DFT results

bare Ru(0001) versus dried amorphous SiO2, with strained, exposed Si and 1.4 free OH per nm², initial uptake of tricarbonyl(trimethylenemethane)ruthenium after the inhibitor aniline (100 Pa; a full layer wherever it stays), precursor at 10 Pa | transition-state theory on optB88-vdW//r²SCAN+rVV10 (no better than guessing on published processes) (remark: r2SCAN+rVV10 missed its lab check on sticking probabilities; first steps on ideal surfaces, not a film's selectivity; one patch of a glass that a learned potential made; the slab has a lower form; this approach missed its lab check on selectivity; uptake on Ru(0001) may be too high; uptake on dried SiO2 may be too high) | log10 of the uptake rate on Ru(0001) over that on dried SiO2 (150 °C): 10.0